HSE06 hybrid DFT predicts that cubic Bi4SiSe8 (F-43m, #216) (remark: doubtful: it includes the strain energy of another functional's geometry) has a formation enthalpy of -0.39 eV per atom.
DFT-LDA gives tetragonal HgRhSi2 (P4/nmm, #129) a DOS near EF (about ±0.2 eV) of 0.295 states/eV per atom.